{"compound": "CaH₃Hg", "space_group": "#161", "method": "DFT-PBEsol", "atomic volume [Å3/atom]": 14.0}
{"compound": "ordered GaP₀.₆As₀.₄", "space_group": "#160", "method": "DFT-PBE", "atomic volume [Å3/atom]": 22.4}